When Fe substituting for Si in La2SiO5 (P21/c) (1 in 4) is calculated with HSE, the lattice constant a is 9.319 Å, the lattice constant b is 7.703 Å, the lattice constant c is 6.979 Å, the mean distance from the doped site to its 4 nearest neighbours is 1.763 Å and the change in volume per atom is 0.996 %.

When cinnabar-type mercuric selenide (P3_221, trigonal) is calculated with r²SCAN, the lattice constant a is 4.418 Å and the lattice constant c is 9.907 Å.

We ran r²SCAN on tetragonal Al5CoTa (P4/mmm, tetragonal) and found that its lattice constant a is 4.041 Å and its lattice constant c is 6.491 Å.

We ran r²SCAN on tetragonal Cd2OSe (I-42d, tetragonal) and found that its lattice constant a is 5.623 Å, its lattice constant c is 11.01 Å, its density is 6.103 g/cm³, its mean distance to the nearest neighbour is 2.328 Å and its mean distance from Se to its 4 nearest neighbours is 2.655 Å.